First-principles data

## orthorhombic WTiO₄ (space group Cmmm, #65)
GGA-PBEsol results
maximum first-shell bond length around oxygen: 2.013 Å

## orthorhombic MgZnGeO₄ (space group Imma, #74), under uniaxial strain of -1% in the [100] direction
GGA-PBEsol results
maximum first-shell bond length around oxygen: 2.163 Å
average Poisson strain: 0.279 %

## monoclinic CrMo₃O₁₂ (space group Pm, #6), under uniaxial strain of -0.5% in the [010] direction
rVV10 results
maximum first-shell bond length around oxygen: 1.941 Å
average Poisson strain: 0.266 %

## orthorhombic tridymite (SiO₂) (space group C222₁, #20), +2% (001) biaxial strain
GGA-PBE results
maximum first-shell bond length around oxygen: 1.637 Å
strain component in the direction normal to (001): -0.026 %